DFT results

tetragonal Na₂HgSiS₄ (space group I-42m) (uniaxially strained by -4.5% along [110], zero transverse strain) was studied in GGA-PBEsol, where its energy relative to the unstrained structure equals 11.85 meV atom⁻¹ and its longitudinal stress in uniaxial tension (+) or compression (−) equals -3.560 GPa.
rhombohedral Rb₃YI₆ (space group R-3) was studied in GGA-PBEsol, where its total (electronic + ionic) dielectric constant equals 6.2.
CaS2O6 (space group R3) was studied in r²SCAN (remark: doubtful: it includes the strain energy of another functional's geometry), where its formation energy equals -1.82 eV atom⁻¹.
Within GGA-PBEsol, PtS (space group P42/m) (-1.5% uniaxial strain along [110]) is found to have an energy relative to the unstrained structure of 1.691 meV atom⁻¹ and a longitudinal stress in uniaxial tension (+) or compression (−) of -2.126 GPa.